Simulation summary

Formula & Symmetry & Case & Functional & Result \\
\hline
ordered Ga0.5Al0.5As0.5Sb0.5 & #156 & - & DFT-r2SCAN & length of lattice vector a 4.182 Å; lattice parameter c 20.53 Å \\
ordered HgS0.5Se0.25Te0.25 & #121 & I_Te, site fraction 1/4 & DFT-r2SCAN & length of lattice vector a 6.194 Å; lattice parameter c 12.38 Å; average of the 4 shortest interatomic distances from the doping site 3.092 Å; lattice volume change on a per-atom basis 1.511 % \\